ωB97M-V//ωB97X-D3(BJ) gives the gas-phase dissociative electron attachment e⁻ + Zr(MeCp)2Me(OMe) → Zr(MeCp)Me(OMe)⁻ + MeCp (remark: not checked against measurements) a thermochemical threshold energy at 0 K of 3.79 eV.